Q: What does DFT (r2SCAN) give for cubic CaF2 (at 300 K)?
A: The median free path (heat carriers) is 9.1 nm, the median speed (heat carriers) is 3.6 km/s and the median lifetime (heat carriers) is 2.2 ps.

Q: What does r2SCAN+U give for SrV4O9 (P4/n) (at 600 K)?
A: The median free path (heat carriers) is 21 nm, the median speed (heat carriers) is 3.1 km/s and the median lifetime (heat carriers) is 6.1 ps.

Q: What does DFT (r2SCAN) give for strontium titanium nitride (SrTiN2) (P4/nmm, No. 129) (at 600 K)?
A: The median free path (heat carriers) is 9.9 nm, the median speed (heat carriers) is 3.3 km/s and the median lifetime (heat carriers) is 3.8 ps.

Task: estimate the DFT (r2SCAN) result for fergusonite YNbO4 (at 300 K).
Answer: median free path (heat carriers) 14 nm, median speed (heat carriers) 3.2 km/s and median lifetime (heat carriers) 3.8 ps

Q: What does r2SCAN+rVV10 give for bismuth selenide (Bi2Se3) (P-3m1, No. 164) (at 300 K)?
A: The median free path (heat carriers) is 46 nm, the median speed (heat carriers) is 1.5 km/s and the median lifetime (heat carriers) is 27 ps.

Task: estimate the r2SCAN+rVV10 result for barium strontium silver phosphide (BaSrAg2P2) (P-3m1, No. 164) (at 600 K).
Answer: median free path (heat carriers) 10 nm, median speed (heat carriers) 2.0 km/s and median lifetime (heat carriers) 4.9 ps

Q: What does r2SCAN+U give for BaCrAsO6 (P312, No. 149) (at 600 K)?
A: The median free path (heat carriers) is 8.9 nm, the median speed (heat carriers) is 2.9 km/s and the median lifetime (heat carriers) is 3.7 ps.

Q: What does DFT (r2SCAN) give for Sc2SeO6 (P321, No. 150) (at 600 K)?
A: The median free path (heat carriers) is 19 nm, the median speed (heat carriers) is 3.7 km/s and the median lifetime (heat carriers) is 4.6 ps.

Task: estimate the DFT (r2SCAN) result for Ag2TeO4 (C2/m, No. 12) (at 600 K).
Answer: median free path (heat carriers) 2.8 nm, median speed (heat carriers) 2.7 km/s and median lifetime (heat carriers) 0.92 ps

Q: What does DFT (r2SCAN) give for lanthanum tantalum oxide (LaTaO4) (C2/c, No. 15) (at 300 K)?
A: The median free path (heat carriers) is 12 nm, the median speed (heat carriers) is 2.5 km/s and the median lifetime (heat carriers) is 4.9 ps.

Q: What does DFT (r2SCAN) give for InGa7O12 (P-1) (at 300 K)?
A: The median free path (heat carriers) is 100 nm, the median speed (heat carriers) is 3.4 km/s and the median lifetime (heat carriers) is 24 ps.

Task: estimate the DFT (r2SCAN) result for pyrite PtP2 (at 600 K).
Answer: median free path (heat carriers) 110 nm, median speed (heat carriers) 3.2 km/s and median lifetime (heat carriers) 34 ps